We ran r2SCAN+rVV10 on NaSbS2 (sodium antimony disulfide) in Fdd2, no. 43 and found that its magnetic moment is 0.00 μB per atom.
When TaPdPt2 in P21/m is calculated with r2SCAN meta-GGA, the magnetic moment is 0.00 μB per atom.